| Formula | Symmetry | Case | Method | Remark | Result |
|---|---|---|---|---|---|
| Lu6ZnIn2 | P-62m | - | r²SCAN | - | mean density of states in a window of roughly ±0.2 eV centred on EF 1.213 states/eV per atom |
| TaPt2S3Se3 | P3m1 | - | r2SCAN+D3(BJ) | - | mean density of states in a window of roughly ±0.2 eV centred on EF 0.243 states/eV per atom |
| BaSrAl4Ge4 | Cmmm | - | LDA | - | mean density of states in a window of roughly ±0.2 eV centred on EF 0.210 states/eV per atom |
| TaTi2C | Cmmm | - | vdW-DF-C09 | - | mean density of states in a window of roughly ±0.2 eV centred on EF 0.753 states/eV per atom; Fermi velocity averaged over the Fermi surface 2.613 10⁵ m/s |
| OsCl2F6 | R-3 | - | r2SCAN+D3(BJ) | doubtful: the average over energy may be far from the value at the Fermi level itself, and can even change the other way | mean density of states in a window of roughly ±0.2 eV centred on EF 0.792 states/eV per atom |
| Sc5In3 | Cmmm | - | GGA-PBEsol | - | mean density of states in a window of roughly ±0.2 eV centred on EF 1.331 states/eV per atom; polycrystalline shear modulus in the Voigt-Reuss-Hill approximation 26.19 GPa; VRH Young's modulus 69.85 GPa; Poisson's ratio νH in the Hill approximation 0.333; polycrystalline P-wave velocity 4.433 km/s; aggregate shear-wave velocity VS 2.216 km/s |
| CdSnTe2 | P4/mmm | cell parameters taken from PbSnTe2 | r²SCAN | - | mean density of states in a window of roughly ±0.2 eV centred on EF 0.222 states/eV per atom; Fermi velocity averaged over the Fermi surface 5.763 10⁵ m/s |
| CaCo2Si2 | I4/mmm | - | LDA | - | mean density of states in a window of roughly ±0.2 eV centred on EF 0.445 states/eV per atom |